Simulation summary

CsLiTeCl6 (P312), at 8 GPa by PET-MAD-S 1.6 (machine-learned potential) => volume 24.6 Å3/atom
CuAgCdSnS2Te2 (#5) by LDA+U => calculated electronic band gap 0.00 eV